With RPBE//rev-vdW-DF2, we obtain for the breakup of adsorbed SiHN(C(CH3)(NCH(CH3)2))(CH(CH3)2) into surface-bound iPr-amd and SiH fragments on the Ni-terminated δ-Ni2Si(100) slab (bulk axes b < a < c) (iPr-amd: N,N'-diisopropylacetamidinate) an Ea from the adsorbed reactant of 1.07 eV.

Calculations on O/NiSi(010) (atomic adlayer, Ni/Si-terminated surface, b < a < c) (slab area 1.16 × 10⁻¹⁴ cm² per cell) with optB88-vdW//rev-vdW-DF2 (remark: not checked against measurements; the surface itself rearranges) yield an integral formation energy per adsorbate at 6.9 nm⁻², referred to gaseous O2 of -3.69 eV, an integral formation energy per adsorbate at 10.4 nm⁻², referred to gaseous O2 of -3.65 eV, an integral formation energy per adsorbate at 11.3 nm⁻², referred to gaseous O2 of -3.59 eV, an integral formation energy per adsorbate at 12.1 nm⁻², referred to gaseous O2 of -3.54 eV and an integral formation energy per adsorbate at 13.9 nm⁻², referred to gaseous O2 of -3.45 eV.

Calculations on the appearance of Cl⁺ from gaseous RhClBr2 under electron impact (co-products: RhBr2 + 2 e⁻) with PBE0-D3(BJ)//ωB97X-D3(BJ) (remark: not checked against measurements; a ground state's spin is unsure) yield a thermodynamic threshold energy at 0 K of 15.11 eV.

Calculations on the band of the symmetric C-H stretch of CH3 bonded to N (3 modes per cell) at the reacting site after the step Si-H* + Hf(NEtMe)4 → Si-Hf(NEtMe)3* + HNEtMe on H-passivated Si(100)-2×1 surface made up of H–Si–Si–H dimers (computational cell 1.2 nm² in area) with r2SCAN+rVV10 (remark: the product may have lower forms) yield an intensity-weighted mean harmonic frequency of 2942 cm^-1, an anharmonic wavenumber estimated from a Morse potential of 2810 cm^-1 and a harmonic frequency of the deuterated isotopologue (D replacing H) of 2112 cm^-1.

With r2SCAN+rVV10//rev-vdW-DF2, we obtain for CH3CNCH3/θ-CuAl2(001) (Al-terminated) (remark: the same calculation in rev-vdW-DF2 missed its lab check) a ΔE_form with CH4, NH3 and H2 gases as the energy reference of 2.54 eV.

With r2SCAN+rVV10, we obtain for scandium-doped Hf0.5Zr0.5O2 in the polar Pca2_1 phase, Sc on 12.5% of cation sites with compensating V_O on 3.12% of O sites (relaxed lattice parameters and positions (zero stress), one Hf14Zr14Sc4O62 SQS, no configurational averaging) an average QTAIM atomic charge of Sc of 2.12 e, an average QTAIM atomic charge of Hf of 2.72 e, an average QTAIM atomic charge of Zr of 2.68 e and an average QTAIM atomic charge of O of -1.36 e.

Calculations on an In atom (bonded to 6 O at 2.12 to 2.27 Å) in amorphous oxide with a metal composition of In:Ga:Zn = 3:1:2 (defect-free, melt-quenched sample 7) with HSE06 on r2SCAN geometries (remark: such values missed their lab check, which had only other elements; a learned potential made the glass; the sign means little, as η is near 1) yield a C_Q(¹¹⁵In) of -130 MHz.

With PBEsol, we obtain for Ce-substituted Pca2₁ Hf0.5Zr0.5O2, 6.25% of cation sites (biaxially strained (-1%) (001) film, one Hf15Zr15Ce2O64 special quasi-random supercell, monodomain state, direction 1 the long axis and direction 3 the polar axis, with P measured from fluorite) (remark: not checked against measurements) an elastic stiffness coefficient c11 (Voigt notation) of 400 GPa, an elastic stiffness coefficient c22 (Voigt notation) of 386 GPa, an elastic stiffness coefficient c33 (Voigt notation) of 387 GPa, an elastic stiffness coefficient c23 (Voigt notation) of 140 GPa, an elastic stiffness coefficient c13 (Voigt notation) of 131 GPa and an elastic stiffness coefficient c12 (Voigt notation) of 173 GPa.

With ωB97M-V with measured sublimation enthalpies, we obtain for the reaction MoCl5(g) + 5/2 HCHO(g) → Mo(s) + 5/2 CO(g) + 5 HCl(g) (remark: this method missed its lab check) a reaction enthalpy at 298 K of -1.06 eV.

With RPBE//rev-vdW-DF2, we obtain for the surface step Ru(CH2CHCHCH2)* + O* → Ru* + CH2CHCHCH2O* on the Ru(0001) surface an activation energy relative to the separately adsorbed reactants of 2.28 eV.

Calculations on Si-doped InGaZnO4 (R3m, 11.1% of In sites substituted, 1.4×10²¹ cm⁻³) (crystalline, Ga and Zn in distinct layers, ordered neutral dopants, lattice constants fixed at pristine r2SCAN values, SOC neglected) with r2SCAN (remark: not checked against measurements) yield a Fermi energy above the conduction band edge for jellium doping of the pure host to the same electron density of 1.344 eV.

With HSE06 ΔSCF on r2SCAN+rVV10 geometries, we obtain for a C atom (in C2H5O; bonded to 2 H, O and C) of reacted EtOH (split into C2H5O (on Hf) and H (on O)) on clean (001)-oriented monoclinic HfO2 surface (surface coverage 0.95 nm⁻²) (remark: not checked against measurements; the surface is metastable, as it has a lower form; other products may be lower) a core-level C 1s binding-energy shift (relative to C bonded to 2 H, O and C in gaseous EtOH) of -0.55 eV.

With r2SCAN+rVV10//rev-vdW-DF2, we obtain for the reaction Sc(Cp)* → Sc(cyclo[CCHCHCHCH])* + H* on Al/Sc-terminated Al3Sc(111) precovered with 13.8 Al per nm² (slab area 1.16 × 10⁻¹⁴ cm² per cell) (remark: the same calculation in rev-vdW-DF2 missed its lab check on clean surfaces' barriers) an Ea from the adsorbed reactant of 1.71 eV and a ΔEa,app (covered − clean), with gas-phase reference states of 0.83 eV.

Calculations on dissociative ionization of gas-phase RuOI by electron impact to give RuO⁺ + I + 2e⁻ with r2SCAN-D4//ωB97X-D3(BJ) (remark: not checked against measurements; includes a large, rough spin-orbit shift; a ground state's spin is unsure) yield a thermodynamic threshold energy at 0 K of 11.76 eV.

With PBE0-D3(BJ) on r2SCAN+rVV10 geometries, we obtain for one HF molecule in organosilicate glass (SiCOH) with one methyl group to three Si (modelled as Si30C10O55H30) (at one cell's lowest site, centred 2.62 Å from the nearest atom of the undisturbed glass, closest contact H to O 1.67 Å) (remark: not checked against measurements; the glass is a bond-switching model) an insertion energy (from the gas phase, negative when bound) of -0.48 eV.

Calculations on Ca1 Ge2 Rh2 [I4/mmm] ((001) single crystal, transport along [100], fully diffuse surface scattering (p = 0)) with r2SCAN + a Boltzmann size-effect model (remark: not checked against measurements; its bulk resistivity comes from a calculation that missed its lab check) yield a thin-film resistivity at 295 K and 5 nm thickness of 41.9 μΩ cm, a thin-film resistivity at 295 K and 10 nm thickness of 30.2 μΩ cm and a thin-film resistivity at 295 K and 20 nm thickness of 23.5 μΩ cm.

With r2SCAN, we obtain for oxygen vacancy in amorphous In–Ga–O (In:Ga = 3:1) (model 7 (180 atoms/cell), Fermi level at EC, reservoir ½O2) (remark: a learned potential made the glass; not checked against measurements) a defect formation energy at the lowest-energy site, q = +2 of 1.07 eV and a defect formation energy at the lowest-energy site, q = 0 of 2.76 eV.

With harmonic transition-state theory on optB88-vdW//rev-vdW-DF2, we obtain for SiCl3(a) → SiCl2(a) + Cl(a) on the Si-terminated (10-12) face of NbSi2 (remark: the same calculation in rev-vdW-DF2 missed its lab check on barriers) a log₁₀ of the forward rate constant kf (s⁻¹) at 200 °C of 10.9, a log₁₀ of the forward rate constant kf (s⁻¹) at 300 °C of 11.1, a log₁₀ of the forward rate constant kf (s⁻¹) at 400 °C of 11.3 and a log10 of the site-normalized backward rate constant in s⁻¹ at unit coverages, 300 °C of 7.7.

Calculations on the reaction N-InMe2* + NH3 → N-InMe(NH2)* + CH4 (co-reactant's ligand exchange; following N-H* + InMe3 → N-InMe2* + CH4; the grafted In is bonded to one N and two NH2 of the surface) on β-Si3N4(0001), surface coverage 6.0 NH2 nm⁻² and 6.0 NH nm⁻² (slab model with a 1.50 nm² lateral cell) with r2SCAN+rVV10 (remark: this method missed its lab check on barriers) yield a barrier height referenced to the adsorbed state of 1.29 eV, an apparent activation energy (TS relative to the separated reactants) of 0.89 eV and a barrier for the back reaction of the adsorbed products of 1.63 eV.

Calculations on gaseous SiCl3(StBu) (name: (tert-butanethiolato)trichlorosilane) with ωB97M-V//ωB97X-D3(BJ) yield a C-centred 2p character of the orbital holding the additional electron in the fragmented anion of 71 %, a H-centred 1s character of the orbital holding the additional electron in the fragmented anion of 26 % and an RMS orbital radius r_rms of the additional electron in the fragmented negative ion of 1.6 angstrom.

With ωB97X-D3(BJ), we obtain for the activated complex in the gas-phase reaction between SiCl(CH3)3 and cyclic OSiH2OSiH2 yielding Si(CH3)3(OSiH2OSiH2Cl) (singlet path; second reactant: a molecular model of a siloxane ring of two Si; surface modeled: silica) an abs(ν_imag) of 150 cm^-1 and a sum of Hirshfeld charges on the atoms of the first reactant of 0.00 e.

With CCSD(T)//ωB97X-D3(BJ), we obtain for the gas-phase dissociative ionization e⁻ + GaMe(nPr) → Ga(nPr) + CH3⁺ + 2 e⁻ (remark: not checked against measurements) a thermodynamic threshold energy at 0 K of 11.23 eV.

Calculations on an O vacancy in a stack of amorphous HfO2 between TaN(001) electrodes (7.2 Å from the electrode's outer plane at interface 2, in the amorphous HfO2, at a site bonded to 3 Hf, 8.0×10¹³ per cm²) with LAK (remark: one site in one model; not checked against measurements) yield a ΔEf at the gate-electrode Fermi level, O2 molecules as reference of 5.97 eV, an E_scav(O), this site → interstitial in the electrode interior (negative = exothermic) of 4.86 eV, a ΔE(O at this site + existing V_N in electrode → O on the N site), negative if downhill of 4.57 eV and an interface segregation energy of O from this site, nearer interface (negative if favourable) of 2.26 eV.

With r2SCAN-D4//PBE0-D3(BJ), we obtain for the gas-phase reaction Al(C2H5)2(EtCp) → Al(EtCp) + CH3CH2CH2CH3 (remark: not checked against measurements) a ΔrH(298 K) of 34.7 kJ mol⁻¹.

Calculations on a C atom (bonded to 3 H and O; one of 4 alike) of intact adsorbed Ti(OMe)4 on non-crystalline Al2O3 carrying 7.2 OH per nm² of surface (surface coverage 0.90 nm⁻²) with r2SCAN+rVV10 (remark: one small patch, and a learned potential made the glass; the surface is metastable, as it has a lower form) yield a smallest bonded C–H distance of 1.09 angstrom, a max. C-H bond distance of 1.10 angstrom, a C-O bond distance of 1.41 angstrom and a z coordinate relative to the highest non-hydrogen atom of the slab without adsorbate of 2.5 angstrom.

With HSE06 on r2SCAN geometries, we obtain for an In atom (neighbours O at 1.95, 2.03, 2.04 and 2.07 Å; nearest metal In at 3.12 Å; 4.68 Å from the defect) at an O vacancy (charge +1; the missing O was bonded to 2 In and 1 Ga; nearest metals Ga at 1.9 Å, In at 2.0 Å, In at 2.7 Å, In at 3.3 Å and In at 3.5 Å) in amorphous indium-gallium oxide (2:1 In:Ga) (remark: a learned potential made the glass; it may ionize in a larger cell; this form is never the stable one in HSE06) a s-channel spin population in the atom's projector augmented-wave sphere of 0.002 electrons, a p contribution to the atom's net spin in its projector augmented-wave (PAW) sphere of 0.001 electrons and a local d spin magnetization in the PAW sphere of 0.000 electrons.

Calculations on the gas-phase dissociation HfF4(py)⁻ → HfF4⁻ + pyridine (py: pyridine) with ωB97M-V//ωB97X-D3(BJ) (remark: not checked against measurements) yield a dissociation energy at 0 K of 1.79 eV.

With r2SCAN+rVV10, we obtain for an O atom (bonded to O, and to Ta of the surface; one of 2 alike) of intact adsorbed O2 on distorted cubic TaN(100) without adsorbates (surface coverage 0.65 nm⁻²) (remark: the thin slab distorts; the surface is metastable, as it has a lower form; at best metastable, as a reacted form is lower) a r(O-O) of 1.46 angstrom, an O(adsorbate)-Ta(surface) bond distance of 1.98 angstrom and a z coordinate relative to the highest non-hydrogen atom of the slab without adsorbate of 1.4 angstrom.

With RPBE//rev-vdW-DF2, we obtain for WHCl5* → WCl5* + H* on W(110) (remark: this method puts whole depositions too far uphill; a pose with a barely broken bond is lower) a reaction energy E_rxn, non-interacting separate adsorbates of -1.30 eV.

With RPBE//rev-vdW-DF2, we obtain for cyclo-CH(SiH)CHCHCHCH_ads at the Co/Si-terminated CoSi(100) surface (remark: the same calculation in rev-vdW-DF2 missed its lab check) a ΔE_form with SiH4, CH4 and H2 gases as the energy reference of 6.06 eV.

Calculations on interstitial fluorine at the commensurate interface between C54-phase TiSi2(001) and titanium-terminated TiN(111) (interfacial area of 1.38 nm² per solute, 7:19 surface-cell matching, rotated 4.2°, strains of -3.1% and -3.6% applied to TiN, a the shortest and c the longest lattice axis) with RPBE (remark: the same calculation in r2SCAN missed its lab check; an idealized interface, with no sites tried inside the TiN; the host has moments that may be an artifact; the interface was relaxed in a higher electronic state; the conductor would break within itself first) yield a Rice-Wang ΔW_sep per solute, solute retained on the cleaved TiSi2 surface (< 0 embrittling) of -2.08 eV.

Calculations on Pt on W's site in 2H-WSe2 [P63/mmc] with r2SCAN+rVV10 (remark: the spin is unsure) yield a number of unpaired electrons in the +1 charge state of 1, a number of unpaired electrons in the -1 charge state of 1, a number of unpaired electrons in the -2 charge state of 0.0, a m_loc(Pt), q = +1, PAW-sphere projection of 0.05 Bohr magnetons and a m_loc(Pt), q = -1, PAW-sphere projection of 0.04 Bohr magnetons.